Computed values

## single oxygen vacancy flanked by 2 N that substitute for 2 O, near the interface of amorphous Al2O3 on amorphous In3GaZn2O8, 0.4 Å into the amorphous Al2O3 from interface 1
HISS results
remark: one site in one model; shallow levels aren't counted; a broken-symmetry spin state
most stable defect charge state with the Fermi energy at the amorphous In3GaZn2O8 valence-band edge: 2 e
equilibrium charge state at EF = EC in a-In3GaZn2O8: 0.00 e

## interstitial O near the interface of amorphous HfO2 on amorphous In3GaZn2O8, 5.9 Å into the amorphous HfO2 from interface 1, bonded to 2 Hf + 1 O at charge +2, bonded to 3 Hf at charge -2
TASK results
remark: one site in one model; shallow levels aren't counted; includes a wider rearrangement of the stack; the defect moves or rebonds away from this site
most stable defect charge state with the Fermi energy at the amorphous In3GaZn2O8 valence-band edge: 0.00 e
equilibrium charge state at EF = EC in a-In3GaZn2O8: -2 e